{"compound": "UO2(O2)·4H2O", "space_group": "C2/c", "method": "r²SCAN+rVV10 shifted to the HSE06 gap", "long-wavelength index of refraction": 1.68, "ion-clamped dielectric constant": 2.82, "refractive index at 589 nm": 1.71, "optical anisotropy Δn in the long-wavelength limit": 0.109, "birefringence (λ = 589 nm)": 0.132, "Abbe number (νd)": 33, "lab value": "refractive index = 1.68 (studtite, at 589 nm, greatest principal value)"}
{"compound": "LaWBO6", "space_group": "P21", "method": "r²SCAN shifted to the HSE06 gap", "E_onset (direct absorption, α = 1/μm) [eV]": 5.81, "computed onset energy in excess of the band gap Eg [eV]": 0.32, "E_onset (direct absorption, α = 10/μm) [eV]": 6.17, "direct optical absorption coefficient α at λ = 589 nm [per μm]": 0.00, "photovoltaic efficiency limit of a 0.5 μm film from direct optical transitions [%]": 0.0}
{"compound": "CaLa3Ir", "space_group": "C2", "method": "r2SCAN meta-GGA", "ρλ along the worst axis [×10⁻¹⁶ Ω m²]": 49.9, "charge-current spin polarization Pj [%]": 7}
{"compound": "triclinic Cs4Th2(P2S6)3", "space_group": "P-1, No. 2", "method": "r²SCAN+rVV10", "E above hull [meV per atom]": 0.0, "cohesive energy [eV per atom]": 4.19, "calculated density [g/cm³]": 3.60, "formation enthalpy with spin-orbit coupling [eV per atom]": -1.109}